Interstitial As in Hf3C2O (space group C2/m) was studied in DFT-r2SCAN (remark: with one O atom pushed out of its site, with the framework broken), where its binding energy of one added As atom equals -2.29 eV.